{"formula": "Cs1 Cu1 O4 Y2", "sg": "#187", "xc": "r²SCAN+rVV10", "atomic volume [Å3/atom]": 16.7}
{"formula": "Ge1 K1 La1 Se4", "sg": "#4", "xc": "HSE06", "calculated energy gap [eV]": 2.52}
{"formula": "YScNi", "sg": "P-62m", "case": "interstitial H", "xc": "r2SCAN", "binding energy for single-H insertion [eV]": 0.87, "V(host + one H atom) − V(host) [Å3]": 1.3, "net spin moment change of the simulation cell after inserting one hydrogen atom [μ_B]": 0.00}
{"formula": "Ir1 Sc3", "sg": "#221", "xc": "PBE", "magnetic moment per atom [Bohr magnetons per atom]": 0.00}